At the PET-OMat-S (machine-learned potential) level, ordered Ba2Zn0.5Cd0.5 in Cmmm, no. 65 (-1.5% biaxial strain in the (001) plane) (remark: without LO-TO splitting) shows a highest optical phonon frequency at Γ of 92 cm⁻¹.

According to PBEsol, Cu2AgAl3O6 in C2/m has a GH of 76.71 GPa, an E_VRH of 201.1 GPa, a highest phonon frequency at q = 0 for the cell used in the calculation of 737.5 cm⁻¹, an excess enthalpy over a mechanical mixture of R-3m CuAlO2 and R-3m AgAlO2 of 12.71 meV per atom, a Voigt-Reuss-Hill Poisson ratio ν_VRH of 0.311 and a longitudinal sound velocity vl (polycrystalline) of 7.095 km/s.

According to r²SCAN+D3(BJ)-ATM, Rb2Cs2OBr2 in I4/mmm, no. 139 has a static εr of 7.5.

At the OFR2 level, Zn2InSb2 in P-3m1 shows a V/N of 24.3 Å^3/atom.